DFT results

formula; space group; theory; result
Bi3CuS5; C2/m; DFT (r2SCAN); "calculated hydrostatic deformation potential of the lowest direct gap (dE/d ln V) -2.39 eV; bulk modulus 35.5 GPa"
tetragonal Cu4Zn8Sn intermetallic; I4/mmm, tetragonal; DFT (r2SCAN); "shortest Cu–Zn distance 2.50 Å; shortest Zn–Sn distance 2.98 Å"
Zn4SeS3; P-43m; DFT (r2SCAN); "shear modulus 34.1 GPa; tensile modulus 88.9 GPa; transverse contraction ratio 0.30; mass density 4.46 g/cm^3; bulk modulus 74.7 GPa; elastic anisotropy (universal index) 0.86"
tetragonal potassium bismuth fluoride (KBi4F13); I-4, tetragonal; DFT (r2SCAN); volume per atom 14 Å³/atom
orthorhombic barium lanthanum palladium sulfide (BaLaPdS3); Cmcm, orthorhombic; r2SCAN+rVV10; "unscreened Drude ħω_p 1.87 eV; smallest eigenvalue of the unscreened plasma frequency tensor 1.06 eV; lowest plasmon energy 1.27 eV; width Δ(ħω) of the transparency band above the plasmon 0.05 eV; solar absorptance at zero transmittance 74 %; daylight transmittance of a 10 nm film 80 %"
trigonal MgVAsO6; P-31c, trigonal; DFT (r2SCAN); "electric field gradient V_zz at Mg -0.098 ×10²¹ V/m²; asymmetry parameter η of the Mg EFG tensor 0.00; absolute value of eQV_zz/h at the magnesium nucleus 0.473 MHz; maximum magnesium nuclear quadrupole resonance (NQR) frequency 0.142 MHz; electric field gradient V_zz at V 2.33 ×10²¹ V/m²; asymmetry parameter η of the V EFG tensor 0.00"
tetragonal barium silver sulfide (BaAg2S2); I4/mmm, tetragonal; r2SCAN shifted to the HSE06 gap; "refractive index in the long-wavelength limit 2.60; electronic contribution to the dielectric constant 6.75; n(589 nm) 2.98; birefringence Δn at long wavelengths 0.201; double refraction for 589 nm light 0.432; absorption threshold for vertical transitions at α = 1 μm⁻¹ 2.07 eV"
triclinic C6H16CoN10O8; P-1, triclinic; r2SCAN+rVV10; "average Bader volume per Co atom 9.3 Å3; average Bader volume per C atom 5.7 Å3; average Bader volume per O atom 15.7 Å3; average Bader volume per N atom 12.6 Å3; average Bader volume per H atom 2.8 Å3"
HfVFe; Imma; DFT (r2SCAN); "absolute value of eQV_zz/h at the vanadium nucleus 1.45 MHz; maximum vanadium nuclear quadrupole resonance (NQR) frequency 0.310 MHz; electric field gradient V_zz at Fe -1.30 ×10²¹ V/m²; asymmetry parameter η of the Fe EFG tensor 0.35"
triclinic YPSe4; P-1, triclinic; r2SCAN+rVV10; "elastic tensor component C24 -1.6 GPa; elastic tensor component C25 0.4 GPa; elastic tensor component C26 0.5 GPa; elastic tensor component C34 2.9 GPa; elastic tensor component C35 -0.2 GPa; elastic tensor component C36 0.7 GPa"
orthorhombic CaCu6Ga6 intermetallic; Immm, orthorhombic; DFT (r2SCAN); density of states at the Fermi level 0.29 per eV per atom
triclinic scandium vanadium oxide (Sc7V9O24); P1, triclinic; r2SCAN+U; "effective mass of holes in a direction inclined at 15° to [111] 11 m0; effective hole mass along a direction tilted 10° from the c axis 30 m0"